Calculated properties

* HfAu2BaTe4 (I222): r2SCAN E_form -0.83 eV atom⁻¹